Simulation summary

When CsLiO (P63/mmc) is calculated with optB88-vdW, the softest optical mode frequency at q = 0 (negative if unstable) is 34.71 cm-1.
We ran GGA-PBE on GeSiC₂ (P6₃mc, #186) (on the lattice of TiSiC2) and found that its softest optical mode frequency at q = 0 (negative if unstable) is 125.4 cm-1, its average ε∞ is 7.744, its zero-frequency electronic refractive index (directional average) is 2.783 and its birefringence (ne − no) is 0.027.
We ran GGA-PBE on InAlN2 (P3m1) (at 6 GPa) and found that its softest optical mode frequency at q = 0 (negative if unstable) is 139.7 cm-1.
When CdZnSSe (R3m, #160) (+1% biaxial strain in the (0001) plane, other dimensions held) is calculated with PET-OMat-S (machine-learned potential), the softest optical mode frequency at q = 0 (negative if unstable) is 49.06 cm-1.
We ran GGA-PBEsol on Mg3CdZn2Se6 (P3m1) and found that its softest optical mode frequency at q = 0 (negative if unstable) is 22.77 cm-1.
We ran PBEsol+D3(BJ) on BaZnC2O6 (R-3m) and found that its softest optical mode frequency at q = 0 (negative if unstable) is -83.15 cm-1.
We ran PET-OMat-S+D3(BJ) (machine-learned potential) on Rb₃HI₂ (P4/mmm, #123) and found that its softest optical mode frequency at q = 0 (negative if unstable) is -44.17 cm-1.
We ran LDA on SnTiSe₄ (P3̄m1, #164) and found that its softest optical mode frequency at q = 0 (negative if unstable) is 31.38 cm-1.